DFT results

Q: What does PBEsol+D3(BJ) give for the (100) surface of Au₃GeSb in #2 (8.5 Å thin film)?
A: The E_vac − EF is 4.46 eV.

Q: What does HSEsol give for a (001) thin film of ScTiIr (thickness t ≈ 8 Å (ordered-cell indices), Zr substitution at the outermost Sc sites)?
A: The E_vac − EF is 3.34 eV.

Q: What does r2SCAN+rVV10 give for the (100) surface of Fr₂WOCl₅ in #107 (10.7 Å thin film)?
A: The E_vac − EF is 4.49 eV.

Q: What does BLYP give for the (110) surface of Nb₂VMo in #225 (11.2 Å thin film)?
A: The E_vac − EF is 3.69 eV.

Task: estimate the r2SCAN meta-GGA result for the (10-10) surface of MgRh2 in P63/mmc (4.4 Å film).
Answer: E_vac − EF 4.14 eV

Q: What does r2SCAN+SOC give for the (112̄0) surface of Rh₃Cu in #187 (6.7 Å thin film)?
A: The E_vac − EF is 4.61 eV.

Q: What does DFT-LDA give for the (11-20) surface of Sc2O in P-3m1 (8.0 Å film)?
A: The E_vac − EF is 2.54 eV.

Task: estimate the DFT-LDA result for a 2D form of TaSnSe₄ in #12 (3 layers thick) (remark: doubtful).
Answer: E_vac − EF 5.57 eV

Q: What does LAK give for a Sb(Se) center in a sheet of In₂S₂Se (Sb doping level: 25%) (remark: doubtful)?
A: The E_vac − EF is 6.20 eV.

Q: What does HSE12+SOC give for the (110) surface of Hf₂Zn₂Ga in #65 (4.0 Å thin film) (remark: doubtful)?
A: The E_vac − EF is 4.13 eV.

Q: What does HSE06 hybrid DFT give for O substituting for N in a sheet of ZrNCl (1 in 8) (remark: doubtful)?
A: The E_vac − EF is 3.87 eV.

Q: What does r2SCAN meta-GGA give for the (100) surface of Zr₆PtPd in #139 (9.3 Å thin film)?
A: The E_vac − EF is 3.80 eV.